DFT results

orthorhombic Hf6ZrMoN4 (Imm2)
functional: DFT (LDA)
remark: doubtful: it includes the strain energy of another functional's geometry
energy relative to the composition-weighted average of Hf3ZrN2 and Hf3MoN2 in their Amm2 forms: 5.290 meV/atom